First-principles data

When Sn at the Σ3 (111)[1-10] symmetric tilt grain boundary in bcc Mo (one solute atom per 0.69 nm²) is calculated with DFT-r2SCAN (remark: this method missed its lab check), the segregation energy at the most stable site, relative to a substitutional site in bulk Mo (negative = favorable segregation) is -1.13 eV.